Simulation summary

Within r²SCAN, Ca2CuZn [Amm2, #38] is found to have an interband ε2 at 0.5 eV of 69, an interband ε2 at 0.75 eV of 44, an interband ε2 at 1 eV of 19, an interband ε2 at 1.25 eV of 19, an interband ε2 at 1.5 eV of 12 and an interband ε2 at 2 eV of 7.7.
Within r²SCAN, MgIn5Ga [P4/mmm, #123] is found to have an interband ε2 at 0.5 eV of 125, an interband ε2 at 0.75 eV of 85, an interband ε2 at 1 eV of 62, an interband ε2 at 1.25 eV of 69, an interband ε2 at 1.5 eV of 44 and an interband ε2 at 2 eV of 20.
Within r²SCAN, YWMnSi2 [I-4m2] is found to have an interband ε2 at 3 eV of 16 and an interband ε2 at 5 eV of 10.
Zn2Ga [Pnma] was studied in r²SCAN, where its interband ε2 at 3 eV equals 18 and its interband ε2 at 5 eV equals 2.2.
Within r²SCAN, Ta3Nb4Zn [P4/mmm, #123] is found to have an interband ε2 at 3 eV of 16 and an interband ε2 at 5 eV of 15.
Within r²SCAN, Zr3ZnGa3 [C2/m, #12] is found to have an interband ε2 at 3 eV of 14 and an interband ε2 at 5 eV of 11.
Ca2Ag4Zn3Al [P-4m2, #115] was studied in r²SCAN, where its interband ε2 at 3 eV equals 2.9 and its interband ε2 at 5 eV equals 4.1.
Within r²SCAN, Ag4TeSe [Amm2] is found to have an interband ε2 at 3 eV of 7.9 and an interband ε2 at 5 eV of 11.
Within r²SCAN, NbRhGa [P-6m2, #187] is found to have an interband ε2 at 3 eV of 15 and an interband ε2 at 5 eV of 14.
Within r²SCAN, BaMgCu2Si2 [P-3m1, #164] is found to have an interband ε2 at 3 eV of 14 and an interband ε2 at 5 eV of 7.7.
niobium ditelluride (NbTe2) [Fmm2, #42] was studied in r2SCAN+rVV10, where its interband ε2 at 3 eV equals 8.9 and its interband ε2 at 5 eV equals 11.
Sr2Ir2In [Immm, #71] was studied in r²SCAN, where its interband ε2 at 0.5 eV equals 30, its interband ε2 at 0.75 eV equals 19, its interband ε2 at 1 eV equals 23, its interband ε2 at 1.25 eV equals 18, its interband ε2 at 1.5 eV equals 13 and its interband ε2 at 2 eV equals 17.
Zr5NbN6 [C2/m, #12] was studied in r²SCAN, where its interband ε2 at 0.5 eV equals 137, its interband ε2 at 0.75 eV equals 123, its interband ε2 at 1 eV equals 39, its interband ε2 at 1.25 eV equals 17, its interband ε2 at 1.5 eV equals 9.1 and its interband ε2 at 2 eV equals 3.8.
Pt2AgAu9 [P4/mmm, #123] was studied in r²SCAN, where its interband ε2 at 0.5 eV equals 46, its interband ε2 at 0.75 eV equals 37, its interband ε2 at 1 eV equals 25, its interband ε2 at 1.25 eV equals 19, its interband ε2 at 1.5 eV equals 16 and its interband ε2 at 2 eV equals 13.
Cu2AgAl2 [P4/mbm, #127] was studied in r²SCAN, where its interband ε2 at 0.5 eV equals 49, its interband ε2 at 0.75 eV equals 57, its interband ε2 at 1 eV equals 39, its interband ε2 at 1.25 eV equals 40, its interband ε2 at 1.5 eV equals 46 and its interband ε2 at 2 eV equals 37.
Within r²SCAN, YZn8 [I4/mmm, #139] is found to have an interband ε2 at 0.5 eV of 60, an interband ε2 at 0.75 eV of 77, an interband ε2 at 1 eV of 83, an interband ε2 at 1.25 eV of 73, an interband ε2 at 1.5 eV of 47 and an interband ε2 at 2 eV of 25.
CuPdSe4 [P2/c, #13] was studied in r²SCAN, where its interband ε2 at 0.5 eV equals 32, its interband ε2 at 0.75 eV equals 14, its interband ε2 at 1 eV equals 8.2, its interband ε2 at 1.25 eV equals 13, its interband ε2 at 1.5 eV equals 20 and its interband ε2 at 2 eV equals 18.
Hf2Cu3Ga [Fmmm, #69] was studied in r²SCAN, where its interband ε2 at 3 eV equals 10 and its interband ε2 at 5 eV equals 9.6.
Sn2SbSe [P4mm, #99] was studied in r2SCAN+rVV10, where its interband ε2 at 0.5 eV equals 19, its interband ε2 at 0.75 eV equals 17, its interband ε2 at 1 eV equals 25, its interband ε2 at 1.25 eV equals 37, its interband ε2 at 1.5 eV equals 50 and its interband ε2 at 2 eV equals 30.
Within r²SCAN, Ba2Sr3Al5Ge [P-6m2, #187] is found to have an interband ε2 at 3 eV of 14 and an interband ε2 at 5 eV of 4.2.
Within r²SCAN, Ti3GaO [Cmcm, #63] is found to have an interband ε2 at 0.5 eV of 53, an interband ε2 at 0.75 eV of 40, an interband ε2 at 1 eV of 29, an interband ε2 at 1.25 eV of 27, an interband ε2 at 1.5 eV of 24 and an interband ε2 at 2 eV of 21.
Y2AuSe [Cmcm, #63] was studied in r²SCAN, where its interband ε2 at 0.5 eV equals 52, its interband ε2 at 0.75 eV equals 32, its interband ε2 at 1 eV equals 22, its interband ε2 at 1.25 eV equals 16, its interband ε2 at 1.5 eV equals 13 and its interband ε2 at 2 eV equals 8.6.
Within r²SCAN, WNi2Rh [Pnma, #62] is found to have an interband ε2 at 3 eV of 32 and an interband ε2 at 5 eV of 9.2.
TaVNiIr [Pmmm, #47] was studied in r²SCAN, where its interband ε2 at 0.5 eV equals 66, its interband ε2 at 0.75 eV equals 60, its interband ε2 at 1 eV equals 46, its interband ε2 at 1.25 eV equals 38, its interband ε2 at 1.5 eV equals 35 and its interband ε2 at 2 eV equals 31.
Within r²SCAN, CaScAgIn [F-43m, #216] is found to have an interband ε2 at 0.5 eV of 59, an interband ε2 at 0.75 eV of 30, an interband ε2 at 1 eV of 14, an interband ε2 at 1.25 eV of 11, an interband ε2 at 1.5 eV of 11 and an interband ε2 at 2 eV of 11.
Within r²SCAN, ordered SrMg0.5Zn0.5 [P4/mmm, #123] is found to have an interband ε2 at 0.5 eV of 76, an interband ε2 at 0.75 eV of 37, an interband ε2 at 1 eV of 14, an interband ε2 at 1.25 eV of 11, an interband ε2 at 1.5 eV of 11 and an interband ε2 at 2 eV of 12.
La3ZrP5 [P63/mcm] was studied in r²SCAN, where its interband ε2 at 0.5 eV equals 33, its interband ε2 at 0.75 eV equals 11, its interband ε2 at 1 eV equals 4.6, its interband ε2 at 1.25 eV equals 6.0, its interband ε2 at 1.5 eV equals 8.5 and its interband ε2 at 2 eV equals 14.
ScRhPtAu [Pmmm] was studied in r²SCAN, where its interband ε2 at 0.5 eV equals 45, its interband ε2 at 0.75 eV equals 26, its interband ε2 at 1 eV equals 22, its interband ε2 at 1.25 eV equals 19, its interband ε2 at 1.5 eV equals 15 and its interband ε2 at 2 eV equals 33.
Within r²SCAN, Pt6In2H [Fm-3m, #225] is found to have an interband ε2 at 3 eV of 13 and an interband ε2 at 5 eV of 6.2.
Within r2SCAN+rVV10, Ba2MgAg3Sb4 [P-4m2, #115] is found to have an interband ε2 at 0.5 eV of 2.3, an interband ε2 at 0.75 eV of 3.1, an interband ε2 at 1 eV of 4.1, an interband ε2 at 1.25 eV of 4.5, an interband ε2 at 1.5 eV of 4.5 and an interband ε2 at 2 eV of 9.3.
Within r²SCAN, CaPd2Ga [R-3m, #166] is found to have an interband ε2 at 0.5 eV of 16, an interband ε2 at 0.75 eV of 5.6, an interband ε2 at 1 eV of 3.3, an interband ε2 at 1.25 eV of 2.6, an interband ε2 at 1.5 eV of 2.4 and an interband ε2 at 2 eV of 4.6.
NbNiPd [Pmmn, #59] was studied in r²SCAN, where its interband ε2 at 3 eV equals 26 and its interband ε2 at 5 eV equals 10.